Calculated properties

Ta6AlGe in Pm-3, neutral Al-on-Ge antisite, 32-atom cell / r2SCAN+SOC / DOS within ~0.4 eV of EF 1.047 states/eV per atom
FeCoNi6 in Fm-3m, No. 225 / rVV10 / DOS within ~0.4 eV of EF 1.207 states/eV per atom / spin polarization near EF -69.53 % / largest atomic spin magnetic moment 2.809 μ_B
Sc4AgAuHgAl in C2/m / DFT-HSE06 / calculated E_gap 0.0 eV
Co4Ga3Ge in R3, No. 146, silicon on the germanium site, on 1 of 4 sublattice sites / DFT-r2SCAN / unit-cell parameter a 6.538 Å / length of lattice vector c 7.854 Å / avg. dopant–NN distance (13 neighbors) 2.608 Å / lattice volume change on a per-atom basis -0.509 %